Relaxed structures from a DFT study of gaseous CrO2(NEtMe)2; name: bis(ethylmethylamido)dioxochromium

They can include metastable forms and fragments. An ion may have rearranged or come apart. Learned potentials proposed many of the starting structures.

The neutral form of CrO2(NEtMe)2 (6 C, 1 Cr, 16 H, 2 N and 2 O atoms, singlet), relaxed in ωB97X-D3(BJ):
27
pbc="F F F"
Cr 0.808 -0.679 -0.985
O 1.986 -1.572 -0.489
O 0.389 -0.844 -2.473
C -0.641 2.602 -0.695
C 0.606 2.11 -1.431
N 1.302 1.031 -0.743
C 2.089 1.419 0.413
H -1.12 3.421 -1.255
H -1.372 1.786 -0.585
H -0.396 2.978 0.31
H 1.318 2.946 -1.565
H 0.332 1.752 -2.435
H 2.722 2.289 0.162
H 1.457 1.697 1.277
H 2.74 0.588 0.718
C -0.354 -2.933 1.617
C -0.428 -1.42 1.431
N -0.619 -1.039 0.033
C -1.989 -1.054 -0.439
H -1.274 -3.426 1.264
H 0.496 -3.34 1.05
H -0.219 -3.187 2.68
H 0.497 -0.956 1.804
H -1.255 -0.991 2.025
H -2.465 -2.03 -0.235
H -2.589 -0.274 0.066
H -2.02 -0.874 -1.521

The cation of CrO2(NEtMe)2 (6 C, 1 Cr, 16 H, 2 N and 2 O atoms, charge +1, doublet), relaxed in ωB97X-D3(BJ):
27
pbc="F F F"
Cr 0.078 -0.184 1.024
O 0.841 -1.417 1.564
O -0.565 0.778 2.052
C -3.489 -0.404 0.765
C -2.489 -0.003 -0.326
N -1.243 -0.75 -0.172
C -1.174 -2.022 -0.861
H -3.728 -1.476 0.718
H -3.096 -0.166 1.764
H -4.42 0.162 0.614
H -2.896 -0.212 -1.328
H -2.261 1.07 -0.251
H -0.295 -2.595 -0.543
H -2.093 -2.599 -0.665
H -1.126 -1.83 -1.948
C 3.572 0.218 0.368
C 2.425 0.176 -0.65
N 1.225 0.788 -0.087
C 1.08 2.214 -0.295
H 3.315 -0.355 1.27
H 4.464 -0.234 -0.089
H 3.818 1.251 0.654
H 2.193 -0.866 -0.911
H 2.695 0.722 -1.568
H 2.026 2.723 -0.042
H 0.881 2.394 -1.367
H 0.262 2.62 0.311

The anion of CrO2(NEtMe)2 (6 C, 1 Cr, 16 H, 2 N and 2 O atoms, charge -1, doublet), relaxed in ωB97X-D3(BJ):
27
pbc="F F F"
Cr 0.439 -1.011 0.007
O 0.405 -1.598 -1.478
O 1.275 -1.777 1.129
C -2.773 -0.379 -1.355
C -2.173 0.185 -0.061
N -1.306 -0.721 0.664
C -1.989 -1.855 1.24
H -1.963 -0.727 -2.016
H -3.44 -1.235 -1.155
H -3.364 0.391 -1.884
H -1.582 1.083 -0.31
H -3 0.513 0.609
H -1.303 -2.395 1.911
H -2.867 -1.524 1.839
H -2.366 -2.592 0.497
C 3.496 0.613 -0.372
C 2.145 1.08 -0.932
N 0.993 0.79 -0.102
C 0.939 1.564 1.116
H 3.472 -0.472 -0.184
H 4.315 0.833 -1.081
H 3.733 1.111 0.582
H 1.982 0.599 -1.911
H 2.195 2.178 -1.116
H 1.746 1.321 1.841
H 1.008 2.653 0.897
H -0.017 1.373 1.628

The neutral form of CrO(NEtMe)2 (6 C, 1 Cr, 16 H, 2 N and 1 O atoms, triplet), relaxed in ωB97X-D3(BJ):
26
pbc="F F F"
Cr 0.934 -0.787 0.608
O 1.858 -1.484 1.664
C -0.628 0.706 -1.918
C 0.869 0.961 -1.84
N 1.555 0.279 -0.751
C 2.991 0.539 -0.792
H -0.845 -0.366 -2.031
H -1.048 1.238 -2.786
H -1.146 1.056 -1.013
H 1.339 0.654 -2.795
H 1.053 2.05 -1.749
H 3.2 1.621 -0.702
H 3.505 0.021 0.03
H 3.428 0.191 -1.747
C -0.915 0.966 2.241
C -1.694 -0.201 1.649
N -0.872 -1.003 0.764
C -1.553 -2.16 0.222
H -1.557 1.58 2.891
H -0.069 0.606 2.851
H -0.515 1.619 1.447
H -2.1 -0.83 2.467
H -2.571 0.182 1.088
H -1.914 -2.839 1.018
H -2.428 -1.859 -0.388
H -0.877 -2.738 -0.43

The cation of CrO(NEtMe)2 (6 C, 1 Cr, 16 H, 2 N and 1 O atoms, charge +1, doublet), relaxed in ωB97X-D3(BJ):
26
pbc="F F F"
Cr -1.103 -0.454 0.697
O -1.963 -0.212 1.955
C -1.507 -1.566 -1.515
C -1.466 -0.077 -1.873
N -1.252 0.688 -0.65
C -1.365 2.132 -0.716
H -2.358 -1.805 -0.841
H -0.554 -1.932 -1.079
H -1.662 -2.199 -2.399
H -2.422 0.219 -2.34
H -0.661 0.123 -2.602
H -2.371 2.426 -1.059
H -0.622 2.545 -1.42
H -1.194 2.567 0.277
C 2.224 1.029 0.372
C 1.786 -0.432 0.232
N 0.684 -0.734 1.144
C 1.087 -1.111 2.489
H 2.576 1.251 1.39
H 1.396 1.709 0.128
H 3.052 1.223 -0.324
H 1.449 -0.624 -0.797
H 2.623 -1.113 0.457
H 1.548 -2.114 2.446
H 1.848 -0.408 2.864
H 0.226 -1.133 3.165

The anion of CrO(NEtMe)2 (6 C, 1 Cr, 16 H, 2 N and 1 O atoms, charge -1, quartet), relaxed in ωB97X-D3(BJ):
26
pbc="F F F"
Cr -0.531 -0.128 -0.949
O -0.992 -1.064 -2.217
C 2.435 -0.095 0.133
C 2.207 1.098 -0.789
N 0.826 1.238 -1.162
C 0.628 2.349 -2.053
H 1.796 -0.014 1.028
H 3.49 -0.161 0.453
H 2.172 -1.036 -0.379
H 2.574 2.021 -0.276
H 2.865 0.988 -1.687
H 1.208 2.254 -3.002
H -0.434 2.437 -2.337
H 0.932 3.322 -1.598
C -0.616 -2.647 0.996
C -1.628 -1.589 1.428
N -1.414 -0.329 0.767
C -2.354 0.665 1.208
H -0.804 -3.609 1.504
H -0.673 -2.806 -0.093
H 0.409 -2.322 1.239
H -2.656 -1.982 1.231
H -1.572 -1.465 2.537
H -3.418 0.389 1.009
H -2.284 0.857 2.306
H -2.167 1.628 0.702

The neutral form of CrO2(NEtMe) (3 C, 1 Cr, 8 H, 1 N and 2 O atoms, doublet), relaxed in ωB97X-D3(BJ):
15
pbc="F F F"
Cr -0.899 -1.064 -1.356
O 0.233 -1.541 -2.326
O -2.389 -1.478 -1.607
C 1.933 0.098 -0.337
C 0.748 0.479 0.532
N -0.541 -0.038 0.076
C -1.634 0.375 0.956
H 2.851 0.534 0.085
H 1.813 0.469 -1.365
H 2.059 -0.993 -0.391
H 0.904 0.121 1.567
H 0.662 1.58 0.596
H -1.695 1.476 0.994
H -2.591 -0.023 0.597
H -1.455 0.006 1.981

The cation of CrO2(NEtMe) (3 C, 1 Cr, 8 H, 1 N and 2 O atoms, charge +1, singlet), relaxed in ωB97X-D3(BJ):
15
pbc="F F F"
Cr -0.533 -1.515 -0.603
O -0.99 -1.535 -2.078
O -1.359 -2.341 0.407
C 1.639 -0.703 0.009
C 0.881 0.591 0.322
N -0.507 0.344 0.012
C -1.528 1.322 0.213
H 2.719 -0.635 0.203
H 1.595 -0.962 -1.076
H 1.319 -1.547 0.665
H 0.974 0.884 1.385
H 1.244 1.445 -0.281
H -1.109 2.32 0.408
H -2.199 1.332 -0.662
H -2.143 0.999 1.076

The anion of CrO2(NEtMe) (3 C, 1 Cr, 8 H, 1 N and 2 O atoms, charge -1, triplet), relaxed in ωB97X-D3(BJ):
15
pbc="F F F"
Cr -0.843 -1.246 -1.344
O 0.194 -2.483 -1.422
O -2.17 -1.01 -2.233
C 1.86 0.303 -0.461
C 0.737 0.461 0.56
N -0.546 0.064 0.044
C -1.609 0.359 0.968
H 2.826 0.633 -0.04
H 1.647 0.907 -1.359
H 1.947 -0.748 -0.775
H 1.008 -0.117 1.478
H 0.699 1.528 0.89
H -1.657 1.446 1.216
H -2.584 0.08 0.536
H -1.509 -0.177 1.944
